First-principles data

Task: estimate the revPBE+D3(BJ) result for a neutral Zn vacancy in wurtzite ZnS (P63mc) (under -1% of biaxial strain in the (0001) plane, 36-atom cell) (remark: doubtful).
Answer: net μ_spin per cell 0.486 μ_B and maximum atom-resolved spin moment 0.062 μ_B

Q: What does DFT-PBE give for Al5 As2 In1 P4 (#1)?
A: The directionally averaged hole effective mass (harmonic mean) is 0.293 m_e.

Q: What does SevenNet-0 (machine-learned potential) give for Zr4CN3 (Pm-3m)?
A: The volume is 12.5 Å³/atom.

Q: What does optB88-vdW give for the (010) surface of TlSbSn2O6 (Amm2) (8.6 Å film)?
A: The calculated electronic band gap is 1.49 eV.